Computed values

Crystal & Symmetry & System & Functional & Remark & Result & lab value \\
\hline
GeSi$_{2}$O$_{6}$ & #5 & In incorporated on the Si sublattice (In$_{Si}$), substituted fraction x = 1/8 & GGA-PBE & - & lattice constant a 8.931 Å; lattice constant b 5.107 Å; lattice constant c 5.601 Å; mean distance from the doped site to its 4 nearest neighbours 2.035 Å; change in volume per atom 4.031 % & - \\
ordered AlAs$_{0.25}$P$_{0.75}$ & #215 & - & HSE & doubtful: it includes the strain energy of another functional's geometry & energy of mixing from AlP and AlAs in the F-43m structure 5.422 meV/atom & - \\
wurtzite AlN & P63mc & (10-10) surface, 10.8 Å film & PBE+D3(BJ) & - & electron affinity 2.90 eV & AlN (wurtzite, P63mc): electron affinity 1.9 eV (298 K) \\
ZnSiN$_{2}$ & #156 & - & DFT-LDA & - & computed widest gap near the Fermi level 0.894 eV; computed gap between filled and empty levels 0.894 eV & - \\
ordered LaI$_{1.5}$Br$_{1.5}$ & #143 & neutral O at an interstitial site (O$_{i}$), pure-element reservoirs, 24-atom supercell & GGA-PBEsol & - & defect formation energy -0.94 eV & - \\
Ti$_{2}$GaSeS$_{2}$ & #5 & (100)-oriented surface, film thickness 10.6 Å & GGA-PBE & - & density of states within about 0.2 eV of the Fermi level 0.706 states/eV per atom & - \\
monoclinic GaAlO$_{3}$ & - & (100)-oriented surface, film thickness 5.9 Å & PBE+D3(BJ) & - & electron affinity 3.85 eV & - \\
ordered Sn$_{0.5}$Ge$_{0.5}$ & #156 & Pb incorporated on the Sn sublattice (Pb$_{Sn}$), substituted fraction x = 1/18 & SevenNet-0 (machine-learned potential) & - & substitution energy 0.38 eV & - \\
Mg2AgSn2 & I41/amd & (001) surface, 15.7 Å film & GGA-PBEsol & - & mean distance to the nearest neighbour 2.800 Å; distance between the film's outermost nuclei 13.62 Å; shortest distance between two atoms 2.740 Å & - \\
diamond cubic Sn & - & B on a lattice site (B$_{Sn}$), substituted fraction x = 1/32 & optB88-vdW & doubtful & substitution energy 1.60 eV & - \\
Au & Im-3m & - & GGA-PBE & - & density of states within about 0.2 eV of the Fermi level 0.278 states/eV per atom; mean Fermi velocity 14.18 10⁵ m/s & - \\
beta-InSe & P63/mmc & Pb substituting for In, 6.25% Pb & r²SCAN+rVV10 & doubtful: the moment doesn't fit the electron count, so bands are partly filled on this k-mesh & net spin moment of the cell 0.564 μB; largest spin moment on one atom 0.065 μB & - \\